formula, symmetry, system, functional, remark, result, lab value
TmPtP (thulium platinum phosphide), #187, "neutral P_Pt, relative to the pure elements, supercell of 24 atoms", DFT (PBEsol), -, formation energy 1.21 eV, -
V5Se4 (vanadium selenide), #87, "Si_V (12-fold site), doped with 6.67% silicon", PBEsol+DMFT, -, largest lasting moment of a d shell in the paramagnet 0.348 μB; largest instantaneous moment of a d shell 1.895 μB, -
Zr2PdSi2 (zirconium palladium silicide), #71, "(100) slab, 5.7 Å thick layer", DFT-LDA, doubtful: it includes the strain energy of another functional's geometry, surface energy 2.46 J/m2, -
CsCuF3, I4/mcm, -, PET-MAD-S 1.6 (machine-learned potential), -, elastic constant C44 28.82 GPa; Poisson's ratio (Hill average) 0.276; longitudinal speed of sound in a polycrystal 3.609 km/s; transverse speed of sound in a polycrystal 2.008 km/s; elastic Debye temperature 262.6 K, -
CdInSbSe, #160, -, hybrid DFT (HSE06), -, calculated widest gap near the Fermi level 0.403 eV; calculated gap between filled and empty levels 0.403 eV, -
potassium tetrafluoromanganate(III) (KMnF4), #14, -, hybrid DFT (HSE06), -, magnetic moment 0.67 μB/atom, -
BaLa5Sb6, C2/m, "(010) surface, 13.9 Å film", hybrid DFT (HSE06), doubtful: it includes the strain energy of another functional's geometry, surface energy 0.92 J/m2, -
intermetallic Ti4CoIr3, #65, -, PET-OMat-S (machine-learned potential), -, energy of mixing from TiIr and TiCo in the P4/mmm structure 0.274 meV/atom, -
intermetallic Hf4FePt, #124, "Os_Fe, 1 out of 4", DFT (r2SCAN), -, density of states within about 0.4 eV of the Fermi level 0.938 states/eV per atom, -
barium aluminum sulfide (BaAl2S4), #97, "(100) slab, 3.8 Å thick layer", HSEsol+SOC, -, calculated smallest direct gap 3.982 eV, "bulk BaAl2S4 (cubic, Pa-3): band gap 4.1 eV"
Yb6O6SeS2, P-31m, -, hybrid DFT (HSE06), doubtful: two programs disagree under PBEsol; 4f levels left out, calculated band gap 3.71 eV, -
intermetallic Ru2Co2NiAl5, #166, "(11-20) slab, 6.1 Å thick layer", DFT (PBEsol), -, work function 4.86 eV, -
V5Cr6MoGe4 (vanadium chromium molybdenum germanide), #5, -, DFT (r2SCAN), -, volume 12.6 Å³/atom, -
intermetallic MgPd5Zn2, #139, -, DFT (PBEsol), -, lowest optical phonon at the zone centre (negative if imaginary) 113.5 cm⁻¹, -
HfTi2MoN4 (hafnium titanium molybdenum nitride), #10, -, DFT (PBEsol), doubtful: the cell and its end members may not have kept one structure, energy of mixing from Ti3MoN4 and Hf3MoN4 in the R-3m structure 11.94 meV/atom, -
La2Pt3InGa4, P-4m2, -, BEEF-vdW, -, density of states within about 0.4 eV of the Fermi level 0.582 states/eV per atom, -